Simulation summary

formula & space group & case & expt. & method & remark & result \\
\hline
D03 triiron silicide & - & cadmium at the iron position (next to 8 Fe), 1 in 24 & - & DFT-r2SCAN & - & density of states within about 0.4 eV of the Fermi level 0.738 states/eV per atom; spin polarisation near the Fermi level -45.38 %; largest spin moment on one atom 2.737 μB \\
K$_{3}$H$_{2}$GeNO$_{3}$ & P-1 & - & - & DFT-HSE06 & - & calculated widest gap near the Fermi level 4.889 eV; calculated gap between filled and empty levels 4.889 eV \\
Ba4Ru3O10 & Cmce & N substituting for O (site 1 of 4), 1 in 20 & - & DFT-PBEsol & doubtful & substitution energy 1.99 eV \\
La$_{6}$GeTe$_{5}$ & C2/m & (010) face, 20.2 Å film & - & r2SCAN+rVV10 & doubtful: it includes the strain energy of another functional's geometry & surface energy 0.83 J/m² \\
Pd$_{7}$InSb$_{2}$As$_{2}$ & C2/m & neutral vacancy on the palladium sublattice (6-fold site), 48-atom cell, from the pure elements & - & r2SCAN+D3(BJ) & doubtful: it includes the strain energy of another functional's geometry & formation energy 1.65 eV \\
zirconium tin platinum sulfide ZrSnPtS$_{6}$ & P3m1 & phosphorus at the sulfur position (site 2 of 6), 1 in 24 & - & rVV10 & - & calculated widest gap near the Fermi level 0.290 eV; calculated gap between filled and empty levels 0.000 eV \\
Ba2SiSe3S2 & Cm & - & - & r2SCAN50 & - & calculated band gap 4.32 eV \\
In$_{4}$AlAs$_{3}$Sb$_{2}$ & R3m & selenium at the antimony position (next to 4 In), 1 in 8 & - & DFT-r2SCAN & - & lattice constant a 4.383 Å; lattice constant c 53.91 Å; mean distance from the doped site to its 4 nearest neighbours 2.767 Å; change in volume per atom -0.145 % \\
La5Pd2Ga & Fmmm & neutral Pd interstitial, 32-atom cell & - & DFT-PBEsol & - & density of states within about 0.4 eV of the Fermi level 1.041 states/eV per atom \\
PdCuAg$_{6}$ intermetallic & Fmmm & - & - & DFT-r2SCAN & - & density 10.41 g/cm³; mean distance to the nearest neighbour 2.796 Å; mean distance from Ag to its 12 nearest neighbours 2.861 Å \\
chalcopyrite silver indium diselenide & - & tungsten at the indium position, 1 in 8 & undoped AgInSe2 (chalcopyrite, I-42d): band gap 1.2 eV (298 K) & LC-ωPBE & doubtful & calculated widest gap near the Fermi level 4.868 eV; net spin moment of the cell 1 μB; largest spin moment on one atom 0.697 μB \\
thallium hafnium selenide Tl$_{2}$HfSe$_{3}$ & P2$_{1}$/m & (010) face, 5.9 Å film & - & HISS & - & calculated smallest direct gap 2.488 eV \\